DFT results

HfZrO$_{4}$ (space group Pc), nearest-neighbor $\mathrm{Ga_{Hf}}$–$\mathrm{H_{i}}$ pair, polar orthorhombic phase, Hf and Zr in alternate (001) planes, charge -2 | r²SCAN (remark: such values missed their lab check, which had only other elements) | initial-state Zr 3d core-level binding energy shift relative to the pristine crystal for an atom 2.6 Å from the defect center -0.53 eV | initial-state Zr 3d core-level binding energy shift relative to the pristine crystal for an atom 5.2 Å from the defect center -0.48 eV